First-principles data

Compound	Space group	Case	Theory	Remark	Surface energy [J/m²]
(10-14)-oriented ZnInAsSe surface	R3m	-	DFT (r2SCAN)	-	0.63
Rb2CuBr5	I4mm	(101) surface	r2SCAN+rVV10	may be polar	0.19
Mn6Si2B	P-62m	(20-21) surface	DFT (r2SCAN)	-	1.95
(001)-oriented ScZr4N5 surface	I4/m	-	DFT (r2SCAN)	-	1.59